## ZnO, Mn$_\text{Zn}$, charge +2, spin 3/2, about Cs symmetry, nucleus: Zn with 4 O at 1.93 to 2.15 Å, 3.27 Å from the atom with the most spin
r²SCAN on HSE06 geometries results
⁶⁷Zn quadrupolar coupling constant C$_Q$: 30.7 MHz
site spin magnetisation (Voronoi-cell integration): 0.002 electrons

## InGaZnO$_4$ [P2/m], F$_\text{i}$, Ga and Zn ordered in rows, charge 0, spin 1/2, about Cs symmetry, nucleus: Zn with 4 O at 1.96 to 1.99 Å, 3.53 Å from the atom with the most spin, mean of 2 alike
HSE06 results
remark: the sign means little, as η is near 1
⁶⁷Zn quadrupolar coupling constant C$_Q$: 6.64 MHz
electric field gradient asymmetry parameter: 0.98